DFT results

[DFT-r2SCAN] Ba₅Gd₈Zn₄O₂₁ [I4/m]: avg. Bader charge (Ba) = 1.54 e, avg. Bader charge (Gd) = 2.09 e, avg. Bader charge (Zn) = 1.23 e, avg. Bader charge (O) = -1.40 e